RuNi3Ge2Si2 (No. 6), -3% isotropic strain within the (001) plane | revTPSS | computed E_g: 0.0 eV